1. CuPbGeAs3 (P1): optB86b-vdW (remark: doubtful: it includes the strain energy of another functional's geometry) energy of formation 0.08 eV/atom
2. Fe2Co3Ge (P-3m1), -3% uniaxial strain along [0001], other dimensions held: HSE06 net moment 1.83 μB/atom
3. Sr2Mg2Au2SiGe3 (C2): AM05 (remark: doubtful: it includes the strain energy of another functional's geometry) energy of formation -0.55 eV/atom
4. Ta3Mo2 (I4/mmm): LDA density of states within about 0.2 eV of the Fermi level 0.752 states/eV per atom
5. VSnS2Se2 (Pm), 6 GPa: PBEsol+SOC net moment 0.13 μB/atom
6. AgBiSTe (R3m), with the lattice vectors of NaBiSTe: r2SCAN theoretical band gap 0.77 eV
7. ordered Mg0.5Zn0.5O (Pmmn): PBEsol volume 9.5 Å³/atom
8. PdCuIn2 (P4/mmm): PBEsol bulk modulus 115 GPa
9. Na3Sr3AsSb2 (P-62m), 6 GPa: HSE06 lowest optical phonon at the zone centre (negative if imaginary) 99.37 cm⁻¹
10. CsK2TlF4 (Cm): r2SCAN+D3(BJ)-ATM energy of formation -2.63 eV/atom
11. Zr2Co2BiSb (P-4m2), 1 + 1 superlattice: PBEsol volume 18.7 Å³/atom
12. CsKPdH2 (R3m): HSE06 energy of formation -0.32 eV/atom
13. NaCaLaF6 (P3), (0001) plane strained biaxially by -2%: r2SCAN lattice constant a 5.935 Å, lattice constant c 3.821 Å, density 4.502 g/cm³, mean distance to the nearest neighbour 2.295 Å, shortest distance from Na to its first shell of neighbours 2.264 Å, longest distance from Na to its first shell of neighbours 2.302 Å
14. SnSeS4 (P2/m): rVV10 energy of formation -0.16 eV/atom
15. Sc2AsTe (P63/mmc): HSE06 (remark: without LO-TO splitting) top optical phonon 273 cm-1
16. LiCuInAlTe2S2 (P1): vdW-DF2 energy of formation -0.80 eV/atom